Within DFT-r2SCAN, a Cd atom occupying a Hf lattice site in m-HfO2 (total magnetic moment 1 μB for q = -1 and 0 μB for q = -2) (remark: one charge is never the lowest (negative U); such energies were too low in their lab check) is found to have a vertical emission energy for radiative capture of an electron by the defect in charge state -1 of 3.24 eV. Within scalar-relativistic r²SCAN, the isolated neutral Mn–In diatomic system (lowest-lying electronic state obtained) is found to have a highest occupied orbital eigenvalue εH at 0.3 Å of -5.17 eV, a highest occupied orbital eigenvalue εH at 0.35 Å of -5.92 eV, a highest occupied orbital eigenvalue εH at 0.4 Å of -5.95 eV, a highest occupied orbital eigenvalue εH at 0.45 Å of -5.78 eV, a highest occupied orbital eigenvalue εH at 0.5 Å of -5.86 eV and a highest occupied orbital eigenvalue εH at 0.6 Å of -4.61 eV. Within LAK ΔSCF on r²SCAN geometries, the nearest metal to an H on metal at an O vacancy holding one H (charge +1) in amorphous multicomponent oxide with In, Ga and Zn cations in a mole ratio of 5:1:6 (remark: not checked against measurements; a learned potential made the glass; without the cell's charged background, about 0.2 eV higher per unit of positive charge) is found to have an avg. ΔBE(Ga 2p) (4 Ga sites, vs. mean Ga BE of the defect-free film) of 0.32 eV, a lowest Ga 2p chemical shift from the mean gallium binding energy in the defect-free film (4 sites where the atom is gallium) of 0.13 eV, a ΔBE(Ga 2p) relative to the Ga mean in the defect-free film (max of 4 Ga sites) of 0.51 eV, an avg. ΔBE(In 3d) (4 In sites, vs. mean In BE of the defect-free film) of 0.20 eV, a lowest In 3d chemical shift from the mean indium binding energy in the defect-free film (4 sites where the atom is indium) of 0.10 eV and a ΔBE(In 3d) relative to the In mean in the defect-free film (max of 4 In sites) of 0.36 eV. Within optB88-vdW//rev-vdW-DF2, CH3CHCH* → CH2CHCH* + H* on N/Ti-terminated TiN(100) (remark: the same calculation in rev-vdW-DF2 missed its lab check) is found to have an activation energy (Ea) relative to the adsorbed reactant state of 1.40 eV. A Mg interstitial defect in AlSb (best-case growth conditions for incorporation, μ_Mg = -0.5 eV with the elemental standard state as zero) was studied in r²SCAN+rVV10 with HSE06 band edges (remark: a lower state may be missing; the guest may have taken a host atom's site; not checked against measurements), where its defect formation energy at the valence band maximum (q = 0) equals 2.04 eV. Within HSE06 on r²SCAN+rVV10 geometries, Hf0.5Zr0.5O2 + 18.8 at.% Sm (cation basis), orthorhombic Pbca, antipolar, with 4.69% of O sites empty to balance the dopant charge (stress-free, Hf13Zr13Sm6O61 SQS supercell, one configuration) (remark: not checked against measurements; the polar phase is strongly distorted; a more distorted form of the stress-free polar phase is lower; the antipolar phase is strongly distorted) is found to have a total energy relative to the ferroelectric orthorhombic phase (Pca21) of -17.2 meV per formula unit. the isolated neutral Ge–Sb diatomic system (spin treatment: unrestricted, state: lowest found) was studied in scalar-relativistic r²SCAN, where its ⟨S^2⟩ at 0.3 Å separation equals 0.75, its ⟨S^2⟩ at 0.35 Å separation equals 0.75, its ⟨S^2⟩ at 0.4 Å separation equals 3.76, its ⟨S^2⟩ at 0.45 Å separation equals 3.76, its ⟨S^2⟩ at 0.5 Å separation equals 3.75 and its ⟨S^2⟩ at 0.6 Å separation equals 1.29. the reaction cyclo[CH(SiCl)CHCHCHCH]* → (Cp)* + SiCl* on Si-terminated CoSi2(111) was studied in optB88-vdW//rev-vdW-DF2 (remark: the same calculation in rev-vdW-DF2 missed its lab check), where its activation energy (Ea) relative to the adsorbed reactant state equals 1.00 eV.